Computed values

* aluminum (110) (clean starting surface, added fluorine coverage 13.3 nm⁻²), recoil ejection of AlF from the surface, outward-normal kick to the whole AlF group incl. shared ligands, 1 Al-Al, 5 Al-F and 1 F-Al bonds to the surface, Al 2.37 Å below the highest atom, 0.90 nm² cell, 0 K: DFT (r2SCAN) (remark: this method missed its lab check on differences between elements' cohesive energies) energy to remove a neutral AlF fragment to infinity without any relaxation 8.13 eV
* bilayer of WSiGeN4 (N-Si-N-W-N-Ge-N from the bottom) on MoSi2N4 midway between AbBcBbA BcCaCcB and AbBcBbA CaAbAaC stacking, registry given bottom first, anions in caps, strained to a shared lattice constant a: HSE06-D3(BJ) on r²SCAN+rVV10 geometries (remark: not checked against measurements) Δφ (electrostatic potential in vacuum, above minus below) -562.5 mV